Computed values

crystal, symmetry, functional, ΔEf [eV/atom]
NiCu2Al, P4/mmm, PET-OMat-S (machine-learned potential), -0.30